Computed values

Pb2SSnTe2 [I4/mmm] / SevenNet-0 (machine-learned potential) / lowest optical phonon frequency at Γ (imaginary shown as negative): -104.4 cm⁻¹
CoNiRuV [Pmmm] / r²SCAN (remark: doubtful) / formation energy per atom: -0.18 eV/atom
Co5Ga4Al [P4/mmm], +0.75% uniaxial strain along [110] / HSE12s+SOC / calculated band gap: 0.00 eV
Li4Zn5 [I4/mmm] / PET-OMat-S (machine-learned potential) / lowest optical phonon frequency at Γ (imaginary shown as negative): 92.12 cm⁻¹
InNi2Sn3 [P-4m2] / r²SCAN / V/N: 19.8 Å³/atom
AgAlNi2Te4 [I-42m] / GGA-PBEsol / formation energy per atom: -0.11 eV/atom
InNaSnTe4 [I-4] / MACE-MPA-0 (machine-learned potential) / B0: 16 GPa
Cl3OW [C2/m] / r2SCAN+rVV10 / mean first-shell distance at the Cl site: 2.374 Å